Computed values

Formula; Symmetry; System; Method; Remark; Result; experimental value
AgNCO; R3m, rhombohedral; neutral H interstitial, calculated in a cell of 32 atoms; DFT-PBEsol; -; "net spin magnetisation per cell 1 μB; largest local magnetic moment (spin contribution) 0.291 μB"; -
MgMnAu14; P4/mmm, tetragonal; neutral vacancy on the Au sublattice (site 2 of 5), calculated in a cell of 32 atoms; DFT-r2SCAN; -; "average nearest-neighbor outward relaxation at the defect site -0.058 angstrom; maximum change in position of a host atom 0.062 angstrom"; -
skutterudite PrRu4As12; -; -; DFT-PBEsol; -; lattice parameter along the a axis 8.480 angstrom; a = 8.496 Å (filled skutterudite)
IrCu; Fddd, orthorhombic; -; PET-OMat-S (machine-learned potential); -; "G_VRH 84.50 GPa; E_VRH 226.2 GPa; C11 297.7 GPa; C12 181.2 GPa; C13 202.0 GPa; C33 344.3 GPa"; -
SrSnTeO6; P312, trigonal; -; DFT-HSE06; -; formation energy -1.8 eV per atom; -
Ti2VAu; P4_2/mmc, tetragonal; neutral vanadium-on-Ti antisite, calculated in a cell of 32 atoms; DFT-HSE06; -; density of electronic states g(E) within roughly 0.4 eV on either side of the Fermi level 0.714 states/eV per atom; -
HfSn2S6; P-3m1, trigonal; As replacing S (site 1 of 3), site fraction 1/24; PET-OMat-S+D3(BJ) (machine-learned potential); -; substitutional energy 2.0 eV; -
BiAsSe3; R3m, rhombohedral; freestanding sheet, 2-layer slab; vdW-DF-C09; -; valence band maximum below the vacuum level 5.4 eV; -
Ti2Si3C5; Cm; -; DFT-PBEsol; doubtful; hole effective mass m_h* harmonically averaged over directions 1.900 m_0; -
Pt2ZnGa2; P-3m1, trigonal; Ag replacing Pt, 5.56% Ag doping; HISS; -; density of electronic states g(E) within roughly 0.4 eV on either side of the Fermi level 0.254 states/eV per atom; -
SrYAgSSe2; Cmcm, orthorhombic; -; MS1; -; calculated electronic band gap 1.9 eV; -
Pd12Zn3Bi; P4/mmm, tetragonal; -; DFT-r2SCAN; -; "lattice parameter along the a axis 3.992 angstrom; length of lattice vector c 15.26 angstrom"; -
Ca2PbBr6; -; neutral vacancy on the Ca sublattice in a sheet, calculated in a cell of 27 atoms; HSEsol; -; EA 6.5 eV; -
Ti5V7; P-3m1; -; PET-OMat-S (machine-learned potential); -; lowest optical phonon frequency at Γ (imaginary shown as negative) 43.74 cm⁻¹; -
Hf2ZrCN2; Immm; (100) surface, 9.7 Å film; DFT-HSE06; -; density of electronic states g(E) within roughly 0.2 eV on either side of the Fermi level 0.284 states/eV per atom; -
FePd6Cu2; Fmmm; -; DFT-PBEsol; -; "lattice parameter along the a axis 3.880 angstrom; b lattice parameter 10.88 angstrom; length of lattice vector c 11.60 angstrom; density 11.15 g cm⁻³; mean distance to the closest neighbouring atom 2.586 angstrom; mean Pd–neighbor distance (12 nearest neighbors) 2.703 angstrom"; -